Crystal	Case	Method	Remark	Result
Zn/Si co-doped rocksalt AlN with 25% Zn and 25% Si on the cation sites	stress-free, one quasi-random Al24Zn12Si12N48 cell	r2SCAN+rVV10	-	effective CN of Al 5.8; mean bond length of aluminum atoms 2.024 angstrom; effective CN of Si 5.5; mean bond length of silicon atoms 1.913 angstrom; effective CN of Zn 5.8; mean bond length of zinc atoms 2.133 angstrom
layered hexagonal (held flat) AlN with Sc on 16.7% of the cation sites	clamped to the wurtzite phase's (0001) plane at -2% biaxial strain, one quasi-random Al40Sc8N48 cell	r2SCAN+rVV10	-	effective CN of Al 3.2; mean bond length of aluminum atoms 1.785 angstrom; effective CN of Sc 4.1; mean bond length of scandium atoms 1.989 angstrom; effective CN of N 3.2; mean bond length of nitrogen atoms 1.805 angstrom
Cr-doped layered hexagonal AlN (33.3% of cation sites, layers held flat)	stress-free, one quasi-random Al32Cr16N48 cell	r2SCAN+rVV10	an electronic state is unsure	effective CN of Al 4.8; mean bond length of aluminum atoms 1.953 angstrom; effective CN of Cr 4.9; mean bond length of chromium atoms 2.011 angstrom; effective CN of N 4.8; mean bond length of nitrogen atoms 1.971 angstrom
rocksalt-structured AlN with substitutional Yb at a cation fraction of 33.3%	stress-free, one quasi-random Al32Yb16N48 cell	r2SCAN+rVV10	-	effective CN of Al 5.2; mean bond length of aluminum atoms 2.060 angstrom; effective CN of Yb 5.7; mean bond length of ytterbium atoms 2.271 angstrom; effective CN of N 5.1; mean bond length of nitrogen atoms 2.112 angstrom
wz-AlN with a cation-site Ga concentration of 50%	stress-free, one quasi-random Al24Ga24N48 cell	r2SCAN+rVV10	-	effective CN of Al 4.0; mean bond length of aluminum atoms 1.892 angstrom; effective CN of Ga 4.0; mean bond length of gallium atoms 1.942 angstrom; effective CN of N 4.0; mean bond length of nitrogen atoms 1.915 angstrom
zb-Al0.75Sc0.25N supercell whose cation sublattice is 2.08% magnesium and whose anion sublattice is 2.08% oxygen	stress-free, one quasi-random Al35Sc12MgN47O cell	r2SCAN+rVV10	-	effective CN of Al 4.0; mean bond length of aluminum atoms 1.906 angstrom; effective CN of Sc 4.0; mean bond length of scandium atoms 2.062 angstrom; effective CN of Mg 4.0; mean bond length of magnesium atoms 2.027 angstrom
wurtzite Al0.75Sc0.25N with Y on 16.7% of the cation sites	stress-free, one quasi-random Al28Sc12Y8N48 cell	r2SCAN+rVV10	-	effective CN of Al 3.9; mean bond length of aluminum atoms 1.917 angstrom; effective CN of Y 4.1; mean bond length of yttrium atoms 2.218 angstrom; effective CN of Sc 4.0; mean bond length of scandium atoms 2.096 angstrom
wurtzite Al0.67Sc0.33N with Lu on 8.33% of the cation sites	stress-free, one quasi-random Al28Sc16Lu4N48 cell	r2SCAN+rVV10	-	effective CN of Al 4.0; mean bond length of aluminum atoms 1.914 angstrom; effective CN of Sc 4.0; mean bond length of scandium atoms 2.084 angstrom; effective CN of Lu 4.1; mean bond length of lutetium atoms 2.160 angstrom
zinc blende Al0.67Sc0.33N co-doped with 8.33% Mg and 8.33% Hf on the cation sites	stress-free, one quasi-random Al24Sc16Hf4Mg4N48 cell	r2SCAN+rVV10	-	effective CN of Al 4.0; mean bond length of aluminum atoms 1.918 angstrom; effective CN of Sc 3.9; mean bond length of scandium atoms 2.077 angstrom; effective CN of Mg 4.0; mean bond length of magnesium atoms 2.089 angstrom
rutile TiO2 codoped with 1 Al_Ti and 1 Ta_Ti per 8 f.u.	lowest arrangement found, (001) film at +2% biaxial strain, space group Cm	r2SCAN+rVV10	not checked against measurements	effective coordination number (ECN) of aluminum 5.8; maximum Al displacement from the ideal position 0.02 angstrom; avg. bond distance for Ta 1.981 angstrom; shortest Ta–ligand distance 1.946 angstrom; effective coordination number (ECN) of tantalum 5.9; maximum Ta displacement from the ideal position 0.09 angstrom
Sc-doped layered hexagonal AlN (41.7% of cation sites, layers held flat)	clamped to the wurtzite phase's (0001) plane at +2% biaxial strain, one quasi-random Al28Sc20N48 cell	r2SCAN+rVV10	-	effective CN of Al 4.1; mean bond length of aluminum atoms 1.931 angstrom; effective CN of Sc 4.6; mean bond length of scandium atoms 2.083 angstrom; effective CN of N 4.2; mean bond length of nitrogen atoms 1.986 angstrom
wz-AlN with a cation-site Nd concentration of 16.7%	stress-free, one quasi-random Al40Nd8N48 cell	r2SCAN+rVV10	-	effective CN of Al 3.9; mean bond length of aluminum atoms 1.912 angstrom; effective CN of Nd 4.1; mean bond length of neodymium atoms 2.293 angstrom; effective CN of N 3.5; mean bond length of nitrogen atoms 1.924 angstrom
monoclinic (P21/c) HfO2 with Al on 3.12% of the cation sites and V on 3.12% of the cation sites	stress-free, one quasi-random Hf30AlVO64 cell	r2SCAN+rVV10	-	effective CN of Al 5.6; mean bond length of aluminum atoms 1.955 angstrom; effective CN of Hf 6.6; mean bond length of hafnium atoms 2.120 angstrom; effective CN of V 4.3; mean bond length of vanadium atoms 1.828 angstrom
wurtzite AlN with Ca on 8.33% of the cation sites and Hf on 8.33% of the cation sites	(0001) film at -3% biaxial strain, one quasi-random Al40Ca4Hf4N48 cell	r2SCAN+rVV10	-	effective CN of Al 3.9; mean bond length of aluminum atoms 1.876 angstrom; effective CN of Ca 4.0; mean bond length of calcium atoms 2.220 angstrom; effective CN of Hf 4.1; mean bond length of hafnium atoms 2.030 angstrom
Lu-doped layered hexagonal AlN (8.33% of cation sites, layers held flat)	stress-free, one quasi-random Al44Lu4N48 cell	r2SCAN+rVV10	-	effective CN of Al 4.6; mean bond length of aluminum atoms 1.954 angstrom; effective CN of Lu 4.9; mean bond length of lutetium atoms 2.160 angstrom; effective CN of N 4.5; mean bond length of nitrogen atoms 1.964 angstrom
zinc blende AlN with Sc on 27.1% of the cation sites	stress-free, one quasi-random Al35Sc13N48 cell	r2SCAN+rVV10	-	effective CN of Al 4.0; mean bond length of aluminum atoms 1.908 angstrom; effective CN of Sc 4.0; mean bond length of scandium atoms 2.066 angstrom; effective CN of N 3.8; mean bond length of nitrogen atoms 1.938 angstrom
zinc blende AlN co-doped with 12.5% Ca and 12.5% Ti on the cation sites	stress-free, one quasi-random Al36Ca6Ti6N48 cell	r2SCAN+rVV10	-	effective CN of Al 3.9; mean bond length of aluminum atoms 1.905 angstrom; effective CN of Ti 3.9; mean bond length of titanium atoms 1.920 angstrom; effective CN of Ca 4.0; mean bond length of calcium atoms 2.246 angstrom
perovskite LaAlO3	(110) film at 0% biaxial strain, space group R-3c	r2SCAN+rVV10	not checked against measurements; its symmetry isn't settled	effective coordination number (ECN) of aluminum 6; maximum Al displacement from the ideal position 0.00 angstrom; maximum O displacement from the ideal position 0.15 angstrom
polar orthorhombic HfO2 (space group 29) with cation-site Al at 6.25% and compensating O vacancies on 1.56% of the O sublattice	clamped to the polar phase's (001) plane at -2% biaxial strain, in its own lowest orientation, one quasi-random Hf30Al2O63 cell	r2SCAN+rVV10	-	effective CN of Al 5.1; mean bond length of aluminum atoms 1.909 angstrom; effective CN of Hf 6.6; mean bond length of hafnium atoms 2.122 angstrom; effective CN of O 3.3; mean bond length of oxygen atoms 2.107 angstrom
wurtzite AlN with Ca on 16.7% of the cation sites and Ti on 16.7% of the cation sites	(0001) film at +1% biaxial strain, one quasi-random Al32Ca8Ti8N48 cell	r2SCAN+rVV10	-	effective CN of Al 3.9; mean bond length of aluminum atoms 1.910 angstrom; effective CN of Ca 4.1; mean bond length of calcium atoms 2.285 angstrom; effective CN of Ti 3.8; mean bond length of titanium atoms 1.930 angstrom
tetragonal (P42/nmc) ZrO2 co-doped with 6.25 at.% Al and 6.25 at.% Ta (cation basis)	clamped to the polar phase's (001) plane at 0% biaxial strain, in its own lowest orientation, one quasi-random Zr28Al2Ta2O64 cell	r2SCAN+rVV10	the tetragonal cell is distorted, and is tetragonal only on average	effective CN of Al 4.0; mean bond length of aluminum atoms 1.807 angstrom; effective CN of Zr 6.3; mean bond length of zirconium atoms 2.131 angstrom; effective CN of Ta 6.0; mean bond length of tantalum atoms 2.006 angstrom
Ca/Ti co-doped rocksalt AlN with 16.7% Ca and 16.7% Ti on the cation sites	stress-free, one quasi-random Al32Ca8Ti8N48 cell	r2SCAN+rVV10	-	effective CN of Al 5.6; mean bond length of aluminum atoms 2.056 angstrom; effective CN of Ti 5.2; mean bond length of titanium atoms 2.050 angstrom; effective CN of Ca 5.8; mean bond length of calcium atoms 2.262 angstrom
wurtzite Al0.67Sc0.33N with In on 12.5% of the cation sites	stress-free, one quasi-random Al26Sc16In6N48 cell	r2SCAN+rVV10	-	effective CN of Al 4.0; mean bond length of aluminum atoms 1.911 angstrom; effective CN of Sc 4.0; mean bond length of scandium atoms 2.083 angstrom; effective CN of In 4.0; mean bond length of indium atoms 2.139 angstrom
wz-Al0.75Sc0.25N with a cation-site Ga concentration of 8.33%	(0001) film at 0% biaxial strain, one quasi-random Al32Sc12Ga4N48 cell	r2SCAN+rVV10	-	effective CN of Al 4.0; mean bond length of aluminum atoms 1.901 angstrom; effective CN of Ga 4.0; mean bond length of gallium atoms 1.956 angstrom; effective CN of Sc 4.0; mean bond length of scandium atoms 2.073 angstrom
In-doped layered hexagonal AlN (8.33% of cation sites, layers held flat)	stress-free, one quasi-random Al44In4N48 cell	r2SCAN+rVV10	-	effective CN of Al 4.5; mean bond length of aluminum atoms 1.949 angstrom; effective CN of In 4.9; mean bond length of indium atoms 2.139 angstrom; effective CN of N 4.5; mean bond length of nitrogen atoms 1.959 angstrom
wurtzite AlN with 16.7% Be and 16.7% Ti on the cation sublattice	stress-free, one quasi-random Al32Be8Ti8N48 cell	r2SCAN+rVV10	-	effective CN of Al 4.0; mean bond length of aluminum atoms 1.885 angstrom; effective CN of Be 3.7; mean bond length of beryllium atoms 1.802 angstrom; effective CN of Ti 3.9; mean bond length of titanium atoms 1.914 angstrom
rocksalt-structured Al0.67Sc0.33N with substitutional La at a cation fraction of 2.08%	stress-free, one quasi-random Al31Sc16LaN48 cell	r2SCAN+rVV10	-	effective CN of Al 5.7; mean bond length of aluminum atoms 2.067 angstrom; effective CN of Sc 5.8; mean bond length of scandium atoms 2.172 angstrom; effective CN of La 5.8; mean bond length of lanthanum atoms 2.324 angstrom
cubic zinc-blende Al0.75Sc0.25N with Ge substituted on 6.25% of the cation sites and 2.08% of the cation sites left vacant for charge compensation	stress-free, one quasi-random Al32Sc12Ge3N48 cell	r2SCAN+rVV10	-	effective CN of Al 4.0; mean bond length of aluminum atoms 1.905 angstrom; effective CN of Sc 3.9; mean bond length of scandium atoms 2.064 angstrom; effective CN of Ge 3.9; mean bond length of germanium atoms 1.869 angstrom
rock salt AlN with Mg on 12.5% of the cation sites and Hf on 12.5% of the cation sites	stress-free, one quasi-random Al36Mg6Hf6N48 cell	r2SCAN+rVV10	-	effective CN of Al 5.8; mean bond length of aluminum atoms 2.047 angstrom; effective CN of Hf 5.9; mean bond length of hafnium atoms 2.138 angstrom; effective CN of Mg 5.9; mean bond length of magnesium atoms 2.138 angstrom
Y-doped layered hexagonal AlN (16.7% of cation sites, layers held flat)	stress-free, one quasi-random Al40Y8N48 cell	r2SCAN+rVV10	-	effective CN of Al 4.3; mean bond length of aluminum atoms 1.958 angstrom; effective CN of Y 4.8; mean bond length of yttrium atoms 2.215 angstrom; effective CN of N 4.1; mean bond length of nitrogen atoms 1.979 angstrom
wurtzite AlN with 8.33% Be and 8.33% Hf on the cation sublattice	stress-free, one quasi-random Al40Be4Hf4N48 cell	r2SCAN+rVV10	-	effective CN of Al 4.0; mean bond length of aluminum atoms 1.891 angstrom; effective CN of Be 3.9; mean bond length of beryllium atoms 1.837 angstrom; effective CN of Hf 4.0; mean bond length of hafnium atoms 2.027 angstrom
Sc-doped layered hexagonal AlN (33.3% of cation sites, layers held flat)	clamped to the wurtzite phase's (0001) plane at +1% biaxial strain, one quasi-random Al32Sc16N48 cell	r2SCAN+rVV10	-	effective CN of Al 3.8; mean bond length of aluminum atoms 1.888 angstrom; effective CN of Sc 4.5; mean bond length of scandium atoms 2.059 angstrom; effective CN of N 3.9; mean bond length of nitrogen atoms 1.935 angstrom